Calculated properties

| Compound | Case | Theory | Remark | Result |
|---|---|---|---|---|
| RuOF4 adsorbed on Ru(0001) | - | optB88-vdW//rev-vdW-DF2 | the same calculation in rev-vdW-DF2 missed its lab check | surface binding energy of the adsorbate, Eb (negative if bound) -4.69 eV; formation energy taking Ru(s), HF(g), H2O(g) and H2(g) as the reference states -0.32 eV |
| Cr(CO)6 adsorbed on the clean NiAl(110) surface | coverage 1.08 per nm², intact | rev-vdW-DF2 | the same calculation in r2SCAN+rVV10 missed its lab check; at best metastable, as a reacted form is lower in r2SCAN+rVV10 | adsorption energy, negative when adsorption is favourable -0.28 eV |
| H2O adsorbed on AlN(0001), with NH2 on three in four of the top Al atoms and NH3 on the rest | coverage 1.00 per nm², intact | HSE06-D3//r²SCAN+rVV10 | not checked against measurements; the slab has an unscreened polarization field | adsorption energy, negative when adsorption is favourable -0.33 eV |
| Cu(P(CH3)3)(acac) adsorbed on Cu(111) | acac: acetylacetonate | RPBE//rev-vdW-DF2 | the same calculation in rev-vdW-DF2 missed its lab check | surface binding energy of the adsorbate, Eb (negative if bound) 0.26 eV; formation energy relative to Cu(s), CH4(g), H2O(g), PH3(g) and H2(g) 8.37 eV |
| TiI4 adsorbed on bare α-Al2O3(0001) | coverage 0.73 per nm², intact | RPBE-D3//r²SCAN+rVV10 | not checked against measurements; partly dissociated, with a bond stretched by over 18%; at best metastable, as a reacted form is lower in r2SCAN+rVV10 | adsorption energy, negative when adsorption is favourable -2.99 eV |
| Co(CH2CHCH2)(CO)3(ads) on (Co,Si)-terminated CoSi(100) (Si precoverage = 14.1 atoms/nm²) | 1.56 nm² cell | optB88-vdW//rev-vdW-DF2 | the same calculation in rev-vdW-DF2 missed its lab check on clean surfaces | surface binding energy of the adsorbate, Eb (negative if bound) -0.74 eV |
| SiH4 adsorbed on hydroxylated monoclinic ZrO2(-111), with 2.3 terminal OH, 2.3 bridging OH and 2.3 H2O per nm² | coverage 0.75 per nm², intact | HSE06-D3//r²SCAN+rVV10 | not checked against measurements | adsorption energy, negative when adsorption is favourable -0.46 eV |
| BH3* on Rh(111) at an acac precoverage of 1.9 nm⁻² | 1.57 nm² cell, acac: acetylacetonate | r²SCAN+rVV10//rev-vdW-DF2 | the same calculation in rev-vdW-DF2 missed its lab check on clean surfaces; the slab's lower magnetic state isn't used | surface binding energy of the adsorbate, Eb (negative if bound) -2.85 eV |
| MgCp2 adsorbed on hydroxylated monoclinic HfO2(-111), with 2.3 terminal OH and 2.3 bridging OH per nm² | coverage 0.76 per nm², intact | r²SCAN+rVV10 | not checked against measurements; partly dissociated, with a bond stretched by over 18% | adsorption energy, negative when adsorption is favourable -1.77 eV |
| CF2/Si(110):H, with each top-layer Si bonded to a single H | coverage 0.80 per nm², intact | HSE06-D3//r²SCAN+rVV10 | not checked against measurements; at best metastable, as a reacted form is lower in r2SCAN+rVV10; a bond of the surface opens | adsorption energy, negative when adsorption is favourable -0.16 eV |
| CF3COOH adsorbed on bare TiN(100) | coverage 0.86 per nm², intact | rev-vdW-DF2 | the same calculation in r2SCAN+rVV10 missed its lab check; at best metastable, as a reacted form is lower in r2SCAN+rVV10 | adsorption energy, negative when adsorption is favourable -1.47 eV |
| HfI4 adsorbed on the hydrogen-terminated Si0.5Ge0.5(100) surface with a (2×1) dimer reconstruction and a single H on each dimer atom | coverage 0.82 per nm², intact | RPBE-D3//r²SCAN+rVV10 | not checked against measurements; one random arrangement of the alloy | adsorption energy, negative when adsorption is favourable -0.60 eV |
| atomic O adsorbed on bare Ir(111) | coverage 0.98 per nm² | r²SCAN+rVV10 | this method missed its lab check | adsorption energy, negative when adsorption is favourable -4.79 eV; adsorption energy relative to ½ O2 -1.96 eV |
| pyridine adsorbed on β-Si3N4(0001) with 6.0 F and 6.0 NH per nm² | coverage 0.67 per nm², intact | rev-vdW-DF2//r²SCAN+rVV10 | not checked against measurements | adsorption energy, negative when adsorption is favourable -0.43 eV |
| cyclo[CH(SiH3)CHCHCHCH] on the Ni termination of δ-Ni2Si(100) (cell axes b < a < c) | - | rev-vdW-DF2 | this method missed its lab check | surface binding energy of the adsorbate, Eb (negative if bound) -3.08 eV; formation energy w.r.t. SiH4(g) + CH4(g) + H2(g) 2.91 eV |
| Hf(NMe2)4 adsorbed on bare θ-TaN(0001), ending in Ta | coverage 1.12 per nm², intact | rev-vdW-DF2 | the same calculation in r2SCAN+rVV10 missed its lab check; the surface is metastable, as it has a lower form; at best metastable, as a reacted form is lower in r2SCAN+rVV10 | adsorption energy, negative when adsorption is favourable -3.48 eV |
| SiFI3 on the silicon-terminated (021) surface of C49-phase TiSi2 (lattice parameters a < c < b) | - | rev-vdW-DF2 | this method missed its lab check; some starts fell apart, so it may be short-lived | surface binding energy of the adsorbate, Eb (negative if bound) -0.58 eV; E_f (vs. HF(g), SiH4(g), HI(g), H2(g)) -3.74 eV |
| MoCl5 adsorbed on the Mo-precovered (19.4 nm⁻²), Si-terminated (112) surface of tetragonal MoSi2 | 1.24 nm² cell | r²SCAN+rVV10//rev-vdW-DF2 | the same calculation in rev-vdW-DF2 missed its lab check on clean surfaces; the surface itself rearranges; the layer rearranges into a lower form than its reference; an adsorbed state may be short-lived; it may split as it lands | surface binding energy of the adsorbate, Eb (negative if bound) -8.96 eV |
| BuSH adsorbed on α-quartz SiO2(0001) with 9.7 geminal silanols per nm² | coverage 0.70 per nm², intact | rev-vdW-DF2//r²SCAN+rVV10 | the same calculation in r2SCAN+rVV10 missed its lab check | adsorption energy, negative when adsorption is favourable -0.46 eV |
| HfCl3 bound to the Si-terminated (210) face of HfSi (unit cell with b < c < a) | - | rev-vdW-DF2 | this method missed its lab check | surface binding energy of the adsorbate, Eb (negative if bound) -3.86 eV; ΔEf (vs. Hf(s), HCl(g), H2(g)) -6.41 eV |
| atomic H adsorbed on the clean InP(110) surface | coverage 0.68 per nm² | HSE06-D3//r²SCAN+rVV10 | the same calculation in r2SCAN+rVV10 missed its lab check | adsorption energy, negative when adsorption is favourable -1.99 eV; adsorption energy relative to ½ H2 0.28 eV |
| AlEt3 adsorbed on bare W(110) | coverage 0.88 per nm², intact | r²SCAN+rVV10 | this method missed its lab check; counts from the monomer, though the vapour can be largely dimers; at best metastable, as a reacted form is lower in r2SCAN+rVV10 | adsorption energy, negative when adsorption is favourable -2.73 eV |
| SiI4 bound to the Si-terminated (210) face of TiSi (unit cell with b < c < a) | - | r²SCAN+rVV10//rev-vdW-DF2 | the same calculation in rev-vdW-DF2 missed its lab check; an adsorbate has partly split; some starts fell apart, so it may be short-lived | surface binding energy of the adsorbate, Eb (negative if bound) -2.64 eV; formation energy w.r.t. HI(g) + SiH4(g) + H2(g) -5.39 eV |
| CO on bare beta-Mo2N(001) | coverage 0.69 per nm², intact | RPBE | the same calculation in r2SCAN+rVV10 missed its lab check; the surface is metastable, as it has a lower form | adsorption energy, negative when adsorption is favourable -1.29 eV |
| adsorption of MoO2Cl2 on bare hexagonal La2O3(0001) | coverage 0.83 per nm², intact | RPBE-D3//r²SCAN+rVV10 | not checked against measurements | adsorption energy, negative when adsorption is favourable -1.90 eV |
| H2S(ads) on clean Pt(111) | coverage 0.94 per nm², intact | RPA@PBEsol//r²SCAN+rVV10 | this method missed its lab check | adsorption energy, negative when adsorption is favourable -0.96 eV |
| otherwise bare RuO2(110) slab with adsorbed methanol | coverage 0.85 per nm², intact | vdW-DF2 | the same calculation in r2SCAN+rVV10 missed its lab check | adsorption energy, negative when adsorption is favourable -1.36 eV |
| atomic N adsorbed on bare NiSi(010), in the setting Pnma, whose b is the shortest axis | coverage 0.89 per nm² | vdW-DF2 | not checked against measurements; the thin slab distorts; the surface is metastable, as it has a lower form | adsorption energy, negative when adsorption is favourable -5.80 eV; adsorption energy relative to ½ N2 -0.68 eV |
| HCOOH adsorption complex on hydroxylated wz-ZnO(10-10) (3.0 terminal OH/nm², 3.0 bridging OH/nm², 3.0 H2O/nm²) | coverage 0.75 per nm², intact | ωB97M-V//r²SCAN+rVV10 | not checked against measurements; at best metastable, as a reacted form is lower in r2SCAN+rVV10 | adsorption energy, negative when adsorption is favourable -0.73 eV |
| AlMe2Cl adsorbed on fluorinated bixbyite In2O3(111), with 10.1 F per nm² | coverage 0.56 per nm², intact | HSE06-D3//r²SCAN+rVV10 | not checked against measurements; one of several forms of this termination; counts from the monomer, though the vapour can be largely dimers; a bond of the surface opens | adsorption energy, negative when adsorption is favourable -2.52 eV |
| Al(C2H5)2(acac) adsorbed on Al/Rh-terminated RhAl(110) | acac: acetylacetonate | rev-vdW-DF2 | this method missed its lab check | surface binding energy of the adsorbate, Eb (negative if bound) -1.66 eV; formation energy taking Al(s), CH4(g), H2O(g) and H2(g) as the reference states 4.57 eV |
| HOAc on a clean In0.5Ga0.5As(110) surface | coverage 0.69 per nm², intact | ωB97M-V//r²SCAN+rVV10 | the same calculation in r2SCAN+rVV10 missed its lab check; the alloy is an ordered stand-in | adsorption energy, negative when adsorption is favourable -1.06 eV |